{"compound": "HfPt2", "space_group": "I4/mmm, no. 139", "method": "PBEsol", "volume [Å³ per atom]": 16.9}
{"compound": "AgAlGa4Te8", "space_group": "P-42m, no. 111", "method": "HISS+SOC", "remark": "without LO-TO splitting", "highest zone-center phonon frequency [cm⁻¹]": 326}